Calculated properties

We ran r2SCAN meta-GGA on the NbVP (1 0 1) surface [Pnma, no. 62] and found that its surface energy is 2.30 J/m^2. We ran DFT (PBEsol) on the Heusler Ru2FeSi (1 1 0) surface and found that its surface energy is 2.52 J/m^2. When the Ta2Ge (2 1 1) surface [I4/mcm, no. 140] is calculated with r2SCAN meta-GGA, the surface energy is 2.18 J/m^2. When the (112) surface of La2MgMnO6 [P21/c] is calculated with r²SCAN+U, the surface energy is 1.38 J/m^2. We ran r2SCAN meta-GGA on the Ti2Pd2Au (1 1 0) surface [Cmcm, no. 63] and found that its surface energy is 1.81 J/m^2. We ran r2SCAN meta-GGA on the (31-40) surface of Ca2Pt6As3 [P-62m] and found that its surface energy is 1.01 J/m^2. When the Hg3BeS4 (1 1 4) surface [I-42m, no. 121] is calculated with r2SCAN meta-GGA, the surface energy is 0.36 J/m^2. We ran r2SCAN meta-GGA on the (101) surface of KFeO2 [I-42d] (remark: may be polar) and found that its surface energy is 0.86 J/m^2. When the MnNi6As (1 0 1) surface [P4/mmm, no. 123] is calculated with r²SCAN+rVV10, the surface energy is 2.37 J/m^2. When the ordered ScSb0.5P0.5 (10-12) surface [P63/mmc, no. 194] is calculated with r2SCAN meta-GGA, the surface energy is 1.15 J/m^2. We ran r2SCAN meta-GGA on the BaGa2O4 (11-21) surface [P63, no. 173] and found that its surface energy is 1.27 J/m^2. When the (010) surface of BaNiIn2 [Cmcm] (no spin) is calculated with r2SCAN meta-GGA, the surface energy is 0.61 J/m^2. When the Sc2OsPt (1 1 0) surface [Fm-3m, no. 225] is calculated with r²SCAN+rVV10, the surface energy is 2.31 J/m^2. We ran r2SCAN meta-GGA on the Mn5Co (1 3 1) surface [Cmmm, no. 65] and found that its surface energy is 1.78 J/m^2. We ran r2SCAN meta-GGA on the (10-11) surface of BiMn2O6 [P-31m] and found that its surface energy is 0.77 J/m^2. When the V3Fe (1 0 0) surface [Pm-3n, no. 223] (no spin) is calculated with DFT (PBEsol), the surface energy is 3.28 J/m^2. We ran r2SCAN meta-GGA on the Mg4NiIn (0 0 1) surface [P4/mmm, no. 123] (no spin) and found that its surface energy is 0.64 J/m^2. We ran r2SCAN meta-GGA on the ZrFe3Si2 (11-20) surface [P6/mmm, no. 191] and found that its surface energy is 2.28 J/m^2. We ran r2SCAN meta-GGA on the Zr3SnO8 (1 1 1) surface [P-43m, no. 215] and found that its surface energy is 1.29 J/m^2. We ran r²SCAN+rVV10 on the CaMg2H6 (1 0 1) surface [P4/mmm, no. 123] and found that its surface energy is 0.58 J/m^2. When the PbNd2Si2Se8 (1 1 -1) surface [C2/c, no. 15] is calculated with r²SCAN+rVV10, the surface energy is 0.35 J/m^2. We ran r2SCAN meta-GGA on the alpha-Fe6Ga5 (1 0 -1) surface and found that its surface energy is 1.65 J/m^2. We ran r2SCAN meta-GGA on the Ta3B2 (2 1 0) surface [P4/mbm, no. 127] and found that its surface energy is 3.57 J/m^2. When the NiAuGa4 (1 0 0) surface [P4/mmm, no. 123] (no spin) is calculated with r2SCAN meta-GGA, the surface energy is 1.13 J/m^2.